Calculations on Tl2AlF5 (P4/mmm) with DFT-r2SCAN yield a density ρ of 6.06 g cm⁻³, an energy above the convex hull of competing phases of -3 meV atom⁻¹ and a cohesion energy of 4.44 eV/atom.
With DFT-r2SCAN, we obtain for LiFePt2 (I4/mmm) a density ρ of 13.95 g cm⁻³, a cohesion energy of 4.90 eV/atom and a DOS at E_F of 0.301 per eV per atom.
Calculations on CsTi3Sb5 (P6/mmm) with DFT-PBE yield a density ρ of 5.36 g cm⁻³, an energy above the convex hull of competing phases of -5 meV atom⁻¹, a cohesion energy of 3.79 eV/atom and a DOS at E_F of 0.52 per eV per atom.
In experiments on V2O5 (Pmmn), the density is 3.35 g/cm³ (orthorhombic, theoretical density) and the cohesive energy is 5.6292 eV per atom (0 K). Calculations on α-vanadium(V) oxide (Pmmn) with DFT-r2SCAN yield a density ρ of 3.39 g cm⁻³ and a cohesion energy of 5.83 eV/atom.
With DFT-PBE, we obtain for Na6Li3As (Pmmn) a density ρ of 1.37 g cm⁻³, an energy above the convex hull of competing phases of 72 meV atom⁻¹, a cohesion energy of 1.65 eV/atom and a DOS at E_F of 0.35 per eV per atom.
Calculations on LiTi2Cl6 (C2/m) with r²SCAN+U yield a density ρ of 2.53 g cm⁻³ and an energy above the convex hull of competing phases of -9 meV atom⁻¹.
Calculations on FeVSbO6 (P4_2nm) with r²SCAN+U yield a density ρ of 5.63 g cm⁻³ and an energy above the convex hull of competing phases of -5 meV atom⁻¹.
Calculations on MnGeIrO6 (P-421m) with DFT-r2SCAN yield a density ρ of 7.87 g cm⁻³, an energy above the convex hull of competing phases of 32 meV atom⁻¹ and a cohesion energy of 5.03 eV/atom.
With r²SCAN+rVV10, we obtain for WO(PO4) (Pnma) a density ρ of 4.98 g cm⁻³, an energy above the convex hull of competing phases of 10 meV atom⁻¹, a cohesion energy of 6.05 eV/atom and a DOS at E_F of 0.27 per eV per atom.
Calculations on lanthanum aluminum germanide (LaAlGe) (P4_2mc) with DFT-r2SCAN yield a density ρ of 5.61 g cm⁻³, an energy above the convex hull of competing phases of 9 meV atom⁻¹, a cohesion energy of 4.59 eV/atom and a DOS at E_F of 0.16 per eV per atom.
Calculations on Li3Fe5O9 (P2_1) with DFT-r2SCAN yield a density ρ of 3.65 g cm⁻³, an energy above the convex hull of competing phases of 51 meV atom⁻¹ and a cohesion energy of 4.97 eV/atom.
Calculations on K3Cu2Mn2F12 (C2/m) with DFT-r2SCAN yield a density ρ of 3.70 g cm⁻³, a cohesion energy of 4.10 eV/atom and a DOS at E_F of 0.086 per eV per atom.
Calculations on CrIr2O6 (P4_2/mnm) with DFT-r2SCAN yield a density ρ of 9.53 g cm⁻³, an energy above the convex hull of competing phases of -8 meV atom⁻¹, a cohesion energy of 5.24 eV/atom and a DOS at E_F of 0.26 per eV per atom.
Calculations on K2CuNbSe4 (Fddd) with DFT-r2SCAN yield a density ρ of 3.89 g cm⁻³ and an energy above the convex hull of competing phases of 8 meV atom⁻¹.
With r²SCAN+rVV10, we obtain for Bi2TiO5 (I4mm) a density ρ of 6.76 g cm⁻³, an energy above the convex hull of competing phases of 173 meV atom⁻¹ and a cohesion energy of 5.01 eV/atom.
Calculations on CoSiAs2O6 (Ima2) with r²SCAN+U yield a density ρ of 3.51 g cm⁻³ and an energy above the convex hull of competing phases of 70 meV atom⁻¹.